Simulation summary

Formula, Symmetry, Functional, Result
Cs2PbCd2Se4, C2/m, r²SCAN+rVV10 shifted to the HSE06 gap, refractive index at 7° from [001] at a wavelength of 589 nm 2.61; refractive index n for 589 nm light polarised nearly normal to the b–c plane 2.68; refractive index along the b axis at 589 nm 2.70
Ba2Mg2As2O, No. 12, r²SCAN shifted to the HSE06 gap, n(589 nm) at 7° from the a axis 2.93; refractive index along the b axis at 589 nm 3.02; principal refractive index at 589 nm (axis nearly normal to the ab plane) 3.08
Pu2H2I3Br, No. 156, r²SCAN+rVV10 shifted to the HSE06 gap, refractive index for 589 nm light polarised normal to the c axis 2.25; refractive index along the c axis at 589 nm 2.19
C10H12N2NiO6S2, No. 2, r²SCAN+rVV10 shifted to the HSE06 gap, refractive index at 589 nm for light polarized at 23° to b 1.66; n(589 nm) at 24° from the a axis 1.88; refractive index at 27° from [001] at a wavelength of 589 nm 2.00
Cs3Mn2H9, No. 194, r²SCAN shifted to the HSE06 gap, refractive index for 589 nm light polarised normal to the c axis 1.77; refractive index along the c axis at 589 nm 2.33
C7H7BN2O, P21/c, r²SCAN+rVV10 shifted to the HSE06 gap, n(589 nm) at 12° from the a axis 1.68; refractive index at 18° from [001] at a wavelength of 589 nm 2.06; refractive index along the b axis at 589 nm 2.07
RbAgSrCl4, P21/m, r²SCAN+rVV10 shifted to the HSE06 gap, refractive index along the b axis at 589 nm 1.71; refractive index at 46° from [001] at a wavelength of 589 nm 1.73; n(589 nm) at 27° from the a axis 1.76
YbBi2S4, No. 62, r²SCAN shifted to the HSE06 gap, "n (E ∥ a, λ = 589 nm) 2.88; refractive index along the b axis at 589 nm 2.76; refractive index along the c axis at 589 nm 2.80"
K2PbBe2F8, No. 166, r²SCAN shifted to the HSE06 gap + spin-orbit coupling, refractive index for 589 nm light polarised normal to the c axis 1.55; refractive index along the c axis at 589 nm 1.56
ferric arsenate, No. 152, r²SCAN+U shifted to the HSE06 gap, refractive index for 589 nm light polarised normal to the c axis 1.79; refractive index along the c axis at 589 nm 1.83
Ba2BiBr, No. 166, r²SCAN+rVV10 shifted to the HSE06 gap, refractive index for 589 nm light polarised normal to the c axis 2.99; refractive index along the c axis at 589 nm 3.13
PrTeI, No. 59, r²SCAN+rVV10 shifted to the HSE06 gap, "n (E ∥ a, λ = 589 nm) 2.70; refractive index along the b axis at 589 nm 2.89; refractive index along the c axis at 589 nm 2.81"
CaGe5Br12, No. 12, r²SCAN+rVV10 shifted to the HSE06 gap, "n(589 nm, E ⊥ ab) 2.39; refractive index along the b axis at 589 nm 2.50; n (E ∥ a, λ = 589 nm) 2.50"
KIF2, No. 166, r²SCAN shifted to the HSE06 gap, refractive index for 589 nm light polarised normal to the c axis 1.53; refractive index along the c axis at 589 nm 1.80
CsNaSr2Cl6, No. 146, r²SCAN+rVV10 shifted to the HSE06 gap, refractive index for 589 nm light polarised normal to the c axis 1.63; refractive index along the c axis at 589 nm 1.62
BaPd2S3, P41212, r²SCAN shifted to the HSE06 gap, refractive index for 589 nm light polarised normal to the c axis 2.90; refractive index along the c axis at 589 nm 3.64
LiAcTeO5, No. 15, r²SCAN shifted to the HSE06 gap, refractive index at 20° from [001] at a wavelength of 589 nm 1.86; refractive index along the b axis at 589 nm 1.90; n(589 nm) at 37° from the a axis 1.92
Na3In2(PO4)3, No. 15, r²SCAN shifted to the HSE06 gap, refractive index at 35° from [001] at a wavelength of 589 nm 1.64; refractive index along the b axis at 589 nm 1.65; n(589 nm) at 11° from the a axis 1.66
K3SbS4, Cmc21, r²SCAN+rVV10 shifted to the HSE06 gap, "n (E ∥ a, λ = 589 nm) 2.10; refractive index along the b axis at 589 nm 2.09; refractive index along the c axis at 589 nm 2.10"
TbPaGe2O8, No. 119, r²SCAN shifted to the HSE06 gap, refractive index for 589 nm light polarised normal to the c axis 1.94; refractive index along the c axis at 589 nm 2.02
BaLa2In2S7, No. 55, r²SCAN shifted to the HSE06 gap, "n (E ∥ a, λ = 589 nm) 2.67; refractive index along the b axis at 589 nm 2.69; refractive index along the c axis at 589 nm 2.67"
BaScNpO6, No. 163, r²SCAN shifted to the HSE06 gap, refractive index for 589 nm light polarised normal to the c axis 2.11; refractive index along the c axis at 589 nm 1.97
Rb2BaThO4, No. 10, r²SCAN shifted to the HSE06 gap, refractive index at 33° from [001] at a wavelength of 589 nm 1.81; refractive index along the b axis at 589 nm 1.87; n(589 nm) at 13° from the a axis 1.90
C12H25NO13, No. 1, r²SCAN+rVV10 shifted to the HSE06 gap, "refractive index at 28° from [001] at a wavelength of 589 nm 1.57; refractive index at 589 nm for light polarized at 34° to b 1.59; n (E ∥ a, λ = 589 nm) 1.61"